| Compound | Symmetry | System | Theory | Remark | Formation energy [eV] |
|---|---|---|---|---|---|
| SeTeZn2 | #156 | neutral Zn vacancy (V_Zn) (next to 3 Se and 1 Te), 36-atom cell, from the pure elements | PBE | doubtful: it includes the strain energy of another functional's geometry | 2.03 |
| C2HfTa | #166 | neutral Ta-on-Hf antisite defect (Ta_Hf), 28-atom cell, from the pure elements | PBEsol | - | 0.80 |
| Al8CuPtW2 | #123 | neutral Pt-on-Al antisite defect (Pt_Al), 24-atom cell, from the pure elements | PW91 | doubtful: it includes the strain energy of another functional's geometry | 0.96 |
| C2NbTi | #123 | neutral Ti vacancy (V_Ti), 32-atom cell, from the pure elements | vdW-DF2 | doubtful: it includes the strain energy of another functional's geometry | 5.00 |
| rock-salt TiN | Fm-3m | neutral N vacancy, 32-atom cell, Ti-rich | PBEsol | - | -1.00 |
| GeIn2O7Si | #8 | neutral Cu interstitial (Cu_i), 33-atom cell, from the pure elements | LDA | - | 3.00 |
| HfS2Se2Sn | #6 | neutral Se-on-S antisite defect (Se_S) (next to 1 Hf and 2 Sn), 24-atom cell, from the pure elements | r2SCAN+rVV10 | doubtful: it includes the strain energy of another functional's geometry | 0.31 |
| Pt2Sn3 | #194 | neutral Pt vacancy (V_Pt), 30-atom cell, Sn-rich | PBE | doubtful: it includes the strain energy of another functional's geometry | 0.17 |